First-principles data

r2SCAN gives the (0 0 1) IrLaGe2 surface (space group Cmcm) (4.4 Å film) a density of states within about 0.2 eV of the Fermi level of 0.609 states/eV per atom.